DFT results

| compound | symmetry | case | lab value | theory | remark | result |
|---|---|---|---|---|---|---|
| SnSb2Te4 | - | two-dimensional (2D) nanosheet | - | HSE | doubtful: the step to a band edge, which was taken from another method's bands, may not hold here | calculated band gap 0.77 eV |
| Ru3IrO8 | No. 12 | -0.75% biaxial strain in the (001) plane | - | BLYP | - | electronic DOS in a window of about ±0.4 eV centered on the Fermi energy 0.602 states/eV per atom; strain energy 1.143 meV per atom; average in-plane stress (tensile positive) -2.171 GPa |
| zirconium carbide | No. 186 | started as P63mc (form 2) | ZrC (cubic, Fm-3m): formation enthalpy = -197 kJ/mol | RPBE | doubtful: it includes the strain energy of another functional's geometry | formation energy from the elements -0.38 eV atom⁻¹ |
| Sc2InAlO6 | No. 146 | -2% biaxial strain in the (0001) plane | - | LDA | - | me* 0.47 m0 |
| Fe2GaO4 | No. 74 | - | Fe2GaO4 (spinel, Fd-3m): saturation moment per atom = 0.679 μB (quenched) | WC | - | magnetization M 0.07 μB per atom |
| vanadium pentoxide | No. 65 | on the lattice of Ta2O5 | - | GGA-PBEsol | - | electronic DOS in a window of about ±0.2 eV centered on the Fermi energy 0.315 states/eV per atom |
| Na2ZnBr4 | No. 62 | - | - | GGA-PBEsol | - | d_max from Na to its first coordination shell 3.000 Å |
| Bi2TiWO8 | No. 5 | - | - | GGA-PBE | - | hole effective mass mh* harmonically averaged over directions 0.731 m0 |